formula & space group & case & method & remark & result \\
\hline
an O vacancy with added S near the interface of amorphous SiO2 on monolayer MoS2 & - & 1.8 Å into the amorphous SiO2 from interface 1 & HSE06+D3(BJ) & one site in one model; shallow levels aren't counted & stable charge state across the band gap of monolayer MoS2 0.00 e \\
bare NiSi(010), in the setting Pnma, whose b is the shortest axis & - & O atom (bonded to C and Si, and to Si of the surface) of intact adsorbed Si(OEt)4, coverage 0.44 per nm² & r²SCAN+rVV10 & the thin slab distorts; the surface is metastable, as it has a lower form & oxygen–carbon bond length 1.50 angstrom; oxygen–silicon bond length 1.68 angstrom; O–Si(surf) bond length 1.95 angstrom; vertical position with respect to the top non-H surface atom prior to adsorption 1.8 angstrom \\
sphalerite (SZn) & - & molybdenum atom occupying a zinc lattice site (MoZn) & r²SCAN with HSE06 band edges & less sure for a partly filled d or f shell; a charge may not be stable; the host's gap may be too narrow & trap level Et − Ev (−2/0) 3.36 eV; trap depth Ec − Et (−2/0) 0.02 eV \\
α-quartz SiO2 & P3221 & Ge on Si's site next to Sn on Si's site, charge -1, spin 1/2, about C1 symmetry, nucleus: O with 1 Si at 1.58 Å and 1 Sn at 1.98 Å, 1.98 Å from the atom with the most spin & DD-PBE0 on HSE06 geometries & a lower, rearranged state exists & isotropic hyperfine interaction with the oxygen-17 nucleus -38.4 MHz; ¹⁷O anisotropic hfi parameter (A∥ − a)/2 -2.85 MHz; oxygen-17 quadrupole coupling constant (QCC) -5.14 MHz; N↑ − N↓ in the atom's Voronoi cell 0.019 electrons \\